Compound & Case & Functional & Remark & Solution energy relative to bixbyite Y2O3 and monoclinic ZrO2 [eV per Y] & Change in vacuum-level offset upon doping (face nearer the dopants minus far face) [eV] \\
\hline
slab model of the orthorhombic Pca21 ZrO2 (100) surface (free-standing, 6 cation layers) & polar axis [001], bare (1×2) slab, 2 Y on Zr sites and 1 oxygen vacancy per 51 Å², dopants in the topmost cation layer & LDA on r2SCAN+rVV10 geometries & not checked against measurements; the doped film is only metastable & -0.009 & -0.89 \\